Computed values

When rhombohedral MgScN (#166) is calculated with r2SCAN, the formation energy is -0.78 eV per atom.
We ran LDA on trigonal LiFe2Pd3Al6 (#164) and found that its formation energy is -0.64 eV per atom.
We ran r2SCAN+U on monoclinic Li3Mn9O16 (#5) and found that its formation energy is -2.05 eV per atom.
When monoclinic ordered Hg0.2Zn0.8Se (#5) is calculated with r2SCAN+rVV10, the formation energy is -0.70 eV per atom.